{"compound": "bare Cu(111) slab", "system": "reaction [C6H5FN]* + HfCl4 → Cl* + [C6H5FN]HfCl3 at a full inhibitor layer of FC6H4NH2 (bound by FC6H4NH2 → C6H5NF* + ½ H2; 5.4 per nm²), less one molecule per cell,, 1.48 nm² supercell", "method": "optB88-vdW//r²SCAN+rVV10", "remark": "not checked against measurements; a lower path may exist; from a constrained structure, not a true saddle; the top may be a constrained point on the way into the layer", "transition-state energy (relative to the separated reactants) [eV]": 0.99}